Computed values

Q: What does r2SCAN on r2SCAN+rVV10 geometries give for a C atom (bonded to 3 H and N; one of 4 alike) of intact adsorbed Mo(NtBu)2(NMe2)2 on a-SiO2 (4.1 F/nm²) (coverage 0.69 × 10¹⁴ cm⁻²) (remark: one small patch, and a learned potential made the glass; the surface is metastable, as it has a lower form)?
A: The Bader charge of C (ground state) is 0.34 e, the Bader charge of C (with the core hole, counting its charge) is -0.77 e, the adsorbate's gain of Bader electrons with the core hole (which overstates the charge transfer) is 0.04 and the range of the initial-state C 1s shifts over the like atoms (highest less lowest) is 0.48 eV.